ωB97X-D3(BJ) predicts that gaseous Te(NH2)(OtBu) (name: amido(tert-butoxo)tellurium) has a Te–N distance of 1.979 Å, a Te–O distance of 1.955 Å and a ∠N–Te–O of 102 deg.

r²SCAN+rVV10//rev-vdW-DF2 predicts that the reaction Al(CH3CH(CH2)CH3)(dmap)* → Al(dmap)* + CH3CH(CH2)CH3* on Al-terminated NiAl(100) (dmap: 1-dimethylamino-2-propoxide) (remark: the same calculation in rev-vdW-DF2 missed its lab check; the saddle has no imaginary mode on a rigid slab) has a reaction barrier measured from the adsorbed reactant of 0.55 eV.

DFT-HSE06 predicts that W at the Hf position complexed with a missing O atom in m-HfO2 (O site with 3 Hf ligands, mean bond length 2.08 Å, net spin moment 2 μB when the charge is 0 and 3 μB when it is -1, metastable geometry at charge 0) has an E(0/-) - E_VBM of 4.34 eV and an E_CBM - E(0/-) of 1.38 eV.

r²SCAN+rVV10 predicts that a surface N atom (bonded to 3 Al, and to C of the adsorbate; level with the adsorbate-free surface's top heavy atom; one of 2 alike) beside reacted hexafluoroacetylacetone (enol) (split into C5H2F5O2 (on Al and N) and F (on Al)) on pristine AlN(10-10) (adsorbed at an areal density of 1.08/nm²) (remark: other products may be lower) has a length of the shortest nitrogen–aluminum bond of 1.86 Å, a longest N-Al bond distance of 1.96 Å and a nitrogen–carbon bond distance to the adsorbate of 1.46 Å.

one-shot HSE06 on r²SCAN+rVV10 orbitals and geometries gives a free-standing rutile (P42/mnm) TiO2(110) slab with 6 cation layers (2×1 lateral cell (38 Å²), no adsorbates, 2 substitutional Y at Ti sites and 1 V_O, dopants in the subsurface cation layer) (remark: not checked against measurements; the k-mesh can miss a band edge) an ionization energy of the surface near the dopants of 8.62 eV and an energy from the valence band maximum to the vacuum level at the far face of 8.38 eV.

DD-RSH-CAM gives B on Bi's site in BiSbTe3 (space group P2/m) (an ordered alloy) a shortest B–Te bond length, q = 0 of 2.18 Å and a boron displacement from the lattice site in the 0 charge state of 1.24 Å.

LC-ωPBE-D3(BJ)/SMD//B3LYP-D4 predicts that the Si–Br bond-breaking reaction of Si(SiH3)3–Br, a cluster model for Si following halogen-based etching, with HF2⁻(aq) (explicit solvation by 4 further H2O, 1 mol dm⁻³ etchant, by an associative mechanism) (remark: this method missed its lab check; no saddle was found, so a constrained structure stands in for it) has a Gibbs free energy change ΔG on going from the separated reactants to the second TS (Si–Br scission) at 25 °C of -10.3 kJ/mol.

harmonic transition-state theory on r²SCAN+rVV10//rev-vdW-DF2 predicts that RuCl4* → RuCl3* + Cl* on Ru(0001) precovered with 23.6 B/nm² (surface cell area 1.02 nm²) (remark: the same calculation in rev-vdW-DF2 missed its lab check on clean surfaces' barriers; the surface itself rearranges; a bond is so stretched that an adsorbate may be little more than its pieces; an adsorbed state may be short-lived; the layer has a lower arrangement that the search missed; the barrier may be far too high, as the path may not begin at the reactant's lowest pose; the layer rearranges into a higher form than its reference, and a lower one may exist; the search may have missed a lower arrangement of the layer; may be too fast, as any rise to the separated fragments isn't counted; may be bound too weakly, as this method favours another spin) has a log10(k_f/s⁻¹) at 200 °C of 6.9, a log10(k_f/s⁻¹) at 300 °C of 7.9 and a log10(k_f/s⁻¹) at 400 °C of 8.6.

PBEsol ΔSCF on r²SCAN+rVV10 geometries gives a surface O atom (bonded to 3 La, and to Si of the adsorbate; 0.5 Å above the adsorbate-free surface's top heavy atom) beside reacted SiHMe3 (split into C3H9Si (on O) and H (on La)) on La2O3(0001) (hexagonal phase, clean surface) (adsorbed at an areal density of 0.83/nm²) (remark: its lab check passed, but had no case like this; the substrate's O line converged slowly; other products may be lower; a little less sure, as it converged slowly) an O 1s binding energy shift relative to the substrate peak of 1.78 eV.

r²SCAN+rVV10 with PBEsol's Born charges and ε∞ predicts that perovskite (SrHfO3)_8 containing 1 substitutional Zn at Sr positions (zero-stress geometry, space group Pm, pseudocubic a ≤ b ≤ c, one domain, T = 0 K, clamped lattice) (remark: this method missed its lab check) has an isotropic average of the static dielectric tensor of 25.0, a total (electronic + ionic) dielectric constant along a of 25.1, a static dielectric constant along b of 25.1 and a static relative permittivity along the c axis of 24.7.

PBEsol on HSE06 geometries predicts that Re at the Al position in corundum (Al2O3) (charge +2, spin 1, about C1 symmetry, nucleus: Re with 6 O at 1.88 to 2.00 Å, part of the defect and with the most spin) has a Voronoi atomic spin population ρ of 1.356 electrons.

HSE06+D3(BJ) predicts that a Mo vacancy near the interface of amorphous HfO2 on monolayer MoS2 (monolayer MoS2 side of interface 2, 3.1 Å in, site with 6 S neighbours) (remark: one site in one model; a metastable level; the carrier is trapped on other atoms nearby; this method missed its lab check) has a vertical transition level ε_v(0 → -1) above the monolayer MoS2 valence band maximum of 1.12 eV, an E(q = -1, geometry of q = 0) − E(q = -1, relaxed geometry) of 0.22 eV, a vertical transition level ε_v(-1 → 0) above the monolayer MoS2 valence band maximum of 0.72 eV, an E(q = 0, geometry of q = -1) − E(q = 0, relaxed geometry) of 0.18 eV and a mass-weighted displacement ΔQ between charge states 0 and -1 of 1.5 amu^½ Å.

DFT-r2SCAN predicts that InSb:Ga (F-43m, N_Ga = 4.5×10²⁰ cm⁻³, 3.12% of In sites) (periodically repeated neutral dopants, r2SCAN+rVV10 lattice constants of the pristine host, site symmetry -43m) (remark: not checked against measurements) has an average distance from Ga to its nearest neighbors of 2.684 Å, an off-centre displacement of gallium of 0.00 Å and an average first-nearest-neighbor (1NN) distance at the host site prior to substitution of 2.824 Å.

harmonic transition-state theory on optB88-vdW//rev-vdW-DF2 predicts that CH3CH(CH3)OH* → CH3C(CH3)OH* + H* on Mo(110) precovered with 3.6 PF3/nm² (surface cell area 1.12 nm²) (remark: the same calculation in rev-vdW-DF2 missed its lab check on clean surfaces' barriers; any barrier to entering the layer is left out; may be too fast, as any rise to the separated fragments isn't counted) has a base-10 logarithm of the reaction probability per incident gas molecule at 300 °C, if not blocked by the layer of -0.6.

DFT-r2SCAN predicts that Mg at the In position complexed with Ti at the In position in bixbyite In2O3 (lowest formation energy configuration for each q) (remark: not checked against measurements) has an Ω_rel at q = 0 of -12.5 Å³, a (dE_f/dε_∥)_min over orientations, (001) biaxial strain, tension positive, q = 0 of 125 meV/%, a maximum dE_f/dε over defect orientations for biaxial tensile strain in the (001) plane, charge state 0 of 143 meV/%, a lowest slope of formation energy vs. tensile strain among defect orientations, uniaxial stress along [110], charge 0 of 39 meV/% and a strain sensitivity of the defect formation energy under [110] uniaxial tensile stress, signed maximum over orientations (q = 0) of 55 meV/%.

rev-vdW-DF2 gives an ordered monolayer of the thiol C8H18S (R-SH → RS* + ½ H2, R = octyl) on bare Nb(110) (5.21 molecules per nm², 2 per cell) (remark: this kind of calculation missed its lab check; such tilts were far too large) a mean polar angle of the tail axes w.r.t. the surface normal of 29 deg.